Computed values

## SiO2 (Fd-3m), +0.5% biaxial strain in the (111) plane
WC results
theoretical band-gap energy: 5.53 eV
experiment: unstrained SiO2 (phase not stated): band gap 8.6 eV (bulk)

## Ge3 Si1 (P3m1, trigonal)
PET-OMAD-S (machine-learned potential) results
formation energy per atom: 0.01 eV per atom

## lead zirconium chromium oxide (Pb5ZrCr4O15) (Cmm2, orthorhombic)
PBE+U results
highest spin magnetic moment among all atomic sites: 2.900 Bohr magnetons

## tungsten disulfide (WS2) (P63/mmc, hexagonal), biaxially strained by +3.6% in the (0001) plane
PBE+D3(BJ) results
perpendicular strain ε⊥ along the (0001) normal: -1.110 %

## C7 Ge1 Si6 Sn2 (P3m1, trigonal), biaxially strained by +2.4% in the (0001) plane
r²SCAN+rVV10 results
near-Fermi-level density of states (DOS, window half-width ≈ 0.4 eV): 0.082 states/eV per atom

## Br1 P1 Zn2 (P3m1, trigonal)
DFT (LDA) results
atomic volume: 22.3 Å^3/atom

## Bi1 Ga1 Ge2 Te5 (R3m, rhombohedral), in the Ge2BiSbTe5 lattice
r²SCAN+rVV10 results
near-Fermi-level density of states (DOS, window half-width ≈ 0.2 eV): 0.287 states/eV per atom

## zirconium tin selenide (ZrSnSe4), isolated sheet, in-plane strain: +0.8%, biaxial
DFT (r2SCAN) results
near-Fermi-level density of states (DOS, window half-width ≈ 0.2 eV): 0.146 states/eV per atom